Computed values

antiperovskite Sc₃TlC by PET-OMat-S (machine-learned potential) -> Voigt–Reuss–Hill shear modulus 80.61 GPa, E_Hill 188.1 GPa, elastic tensor component C11 202.3 GPa, elastic tensor component C12 39.90 GPa, elastic tensor component C44 80.21 GPa, VRH Poisson's ratio 0.167
tetragonal Cr₂MnB₂ (space group P4/mbm, tetragonal) by MACE-MPA-0 (machine-learned potential) (remark: not the ground state) -> Voigt–Reuss–Hill shear modulus 187.6 GPa, E_Hill 455.6 GPa, elastic tensor component C11 541.6 GPa, elastic tensor component C12 139.9 GPa, elastic tensor component C13 177.3 GPa, elastic tensor component C33 351.9 GPa